Hf5InRu4(101) surface in P4/mmm, 9.4 Å film by PBEsol => work function 3.85 eV
V6Mo in C2/m, (100) surface, 4.4 Å film by r2SCAN+SOC => work function 3.78 eV
AuNi2Sn2(11-20) surface in P3m1, 6.4 Å film by HSE06 => work function 4.54 eV
CrFe5Ni6(100) surface in C2/m, 6.1 Å film by r²SCAN (remark: doubtful) => work function 4.91 eV
Al3Cu8(100) surface in C2/m, 4.0 Å film by r2SCAN+D3(BJ) => work function 4.48 eV
MgZn4Zr5(101) surface in P4/mmm, 13.0 Å film by r²SCAN => work function 3.89 eV
PtCu3Zn in C2/m, (001) surface, 16.5 Å film by PBEsol => work function 4.32 eV
CaRhNiSi2 in I-4m2, (100) surface, 5.9 Å film by PBEsol => work function 4.09 eV
SbSeTe(100) surface in C2/m, 18.8 Å film by MS2 => work function 5.36 eV
CuPt2Si2Sr(10-10) surface in P-3m1, 14.4 Å film by HSEsol => work function 4.40 eV
IrNaS2(11-20) surface in P-3m1, 5.4 Å film by SCAN+rVV10 => work function 4.58 eV
AgAlLaY(110) surface in F-43m, 5.2 Å film by r²SCAN => work function 2.92 eV